DFT results

Calculations on F2 on the clean rutile TiO2(110) surface (adsorbed without dissociation, 0.87/nm²) with r2SCAN+rVV10 (remark: at best metastable, as a reacted form is lower in r2SCAN+rVV10) yield a shortest bond from adsorbate F to surface Ti of 2.31 Å and a largest change in F-F bond length on adsorption of 0.050 Å.